Simulation summary

ScNbS4 (I-4m2) (at 3 GPa) was studied in PBEsol, where its calculated band gap equals 0.0 eV.
Within PBEsol, Mn6SiSnC2 (P4/mmm) (remark: doubtful) is found to have a formation energy of -0.2 eV/atom.
LuNbO4 (Cmmm) was studied in PBEsol, where its formation energy equals -3.1 eV/atom.
MgCdC₂S₆ (No. 148) ((0001)-plane biaxial strain: -0.5%) was studied in revTPSS, where its hole mass (harmonic mean over directions) equals 1.115 m_e.
NaNbO2 (P-6m2) was studied in PBE, where its formation energy equals -1.7 eV/atom.
Zn6SSe5 (R3) was studied in BLYP, where its hole mass (harmonic mean over directions) equals 0.303 m_e.
Within PBEsol, Hf₃Si₃N₈ (No. 5) is found to have a volume of 12 Å³/atom.
Within PBE, Ni₃Dy₂Si₆ (No. 65) is found to have a volume of 16 Å³/atom.
Within PBE, CrTa₄Ge₂Si (No. 140) is found to have a net magnetic moment of 0.0 μB/atom.
Bi₄NO₄Br (No. 12) was studied in PBEsol, where its shortest distance from O to its first shell of neighbours equals 2.183 Å and its longest distance from O to its first shell of neighbours equals 2.467 Å.
Within PW91, cubic zinc fluorozirconate is found to have a volume of 17 Å³/atom.
Within HSE06, AlLaH₆ (No. 166) ((0001)-plane biaxial strain: -0.5%) is found to have a calculated smallest direct gap of 4.137 eV.